Simulation summary

W in fcc Rh at the Σ = 11 symmetric tilt boundary, GB plane (113), rotation axis [11̄0] (one impurity atom per 0.84 nm²) was studied in r2SCAN (remark: this method missed its lab check), where its E_seg,min (from a bulk Rh substitutional site, negative if bound) equals -0.01 eV.
Within transition-state theory on r²SCAN+rVV10, the reaction [C5H14NSi]* + CoCp2 → C5H5* + [C5H14NSi]Co(C5H5)* (CoCp2 = bis(cyclopentadienyl)cobalt) at a full inhibitor layer of (dimethylamino)trimethylsilane (bound by SiMe3(NMe2) → SiC5H14N* + ½ H2; 2.0 per nm²) on pristine Co(0001) (10 Pa gas pressure, 1.47 nm² cell) (remark: not checked against measurements; from a constrained structure, not a true saddle; the final products' energy is unknown; with estimated vibrations) is found to have a log10 of the site-normalized net reaction rate in s⁻¹ at 150 °C, with competing channels neglected of -23.2, a log10 of the site-normalized net reaction rate in s⁻¹ at 250 °C, with competing channels neglected of -19.0 and a log10 of the site-normalized net reaction rate in s⁻¹ at 350 °C, with competing channels neglected of -16.2.